DFT results

Compound & Case & Method & Remark & Interatomic distance of the closest molecule–surface ruthenium–ruthenium pair [angstrom] \\
\hline
bare Ru(0001) & RuO4 adsorbed, 1.01 nm² cell & r²SCAN+rVV10 & a lower, reacted state exists & 2.78 \\